Simulation summary

Formula, Symmetry, System, Functional, Remark, Magnetization M [μ_B/atom]
Co2CuAl3, P4/mmm, "(101) surface, 5.4 Å film", r2SCAN, "doubtful: the cells may be in different spin or electronic states, so their differences needn't come from the stated change", 0.36